Calculated properties

| compound | symmetry | case | method | remark | result |
|---|---|---|---|---|---|
| Mg4SeSTe2 | P1, #1 | - | r2SCAN | - | V/N 28.7 Å^3/atom |
| TiNiCo2 | P4/mmm, #123 | under 7.5 GPa | PBEsol | - | length of lattice vector a 3.513 Å; c-axis lattice parameter 3.494 Å; ρ 8.642 g/cm³; average nearest-neighbor distance 2.477 Å; minimum first-shell coordination distance d_min of Co 2.477 Å; maximum distance from Co to its first-shell neighbors 2.484 Å |
| Pb2CoVO6 | Fm-3m | on the lattice of Pb2CoNbO6 | r2SCAN | doubtful: the cells may be in different spin or electronic states, so their differences needn't come from the stated change | average nearest-neighbor distance 2.084 Å |
| Ba2Zn7Ga | P-4m2 | - | r2SCAN | - | V/N 22.0 Å^3/atom |
| beta-cristobalite silica | I-42d, #122 | (100) plane strained biaxially by -2.4% | BKS (force field) | doubtful | total energy per atom referenced to zero strain 4.440 meV per atom; average in-plane stress (σ_xx + σ_yy)/2 (tensile > 0) -1.639 GPa |
| Ba2TiSnO6 | P4/mmm, #123 | sheared by +3.6% between the [001] and [110] axes | r2SCAN | - | effective mass of electrons 0.40 m₀ |
| Nb3Si5C8 | P3m1, #156 | [1-100] axis strained uniaxially by +2.4% | SCAN+rVV10 | - | density of states within about 0.4 eV of the Fermi energy 0.313 states/eV per atom |
| FrNa2LiCu2P2 | C2/m, #12 | under 1 GPa | B3PW91 | - | calculated bandgap 1.66 eV |